compound; symmetry; system; functional; remark; energy of substitution [eV]
rhombohedral TaBiBa2O6; -; substitutional nickel impurity at the tantalum site, on 1 of 4 sublattice sites; HSE06; doubtful: it includes the strain energy of another functional's geometry; 9.6
Ag8Sn3; C2/m; Sb substituting for Sn (next to 11 Ag and 1 Sn), 1 in 9; HSE06; doubtful: it includes the strain energy of another functional's geometry; 0.1
AgCuAl3; P-3m1; In substituting for Ag, 1 in 8; LDA; doubtful: it includes the strain energy of another functional's geometry; 1.6
TiTaAlC; P-6m2; N substituting for C, 1 in 8; r2SCAN+SOC; doubtful: it includes the strain energy of another functional's geometry; -1.2